Computed values

* monoclinic ZrO2 (P21/c), Y on Zr's site next to Y on Zr's site, charge -1, spin 1/2, about C1 symmetry, nucleus: Zr with 7 O at 2.06 to 2.24 Å, 2.12 Å from the atom with the most spin: hybrid DFT (HSE06) (remark: this charge is never the stable one; the isotropic part is numerically unsure by about 3 MHz; the isotropic part lacks core polarization) principal ⁹¹Zr hyperfine value (smallest in size) 11.2 MHz, principal ⁹¹Zr hyperfine value (middle in size) 12.3 MHz, principal ⁹¹Zr hyperfine value (largest in size) 13.6 MHz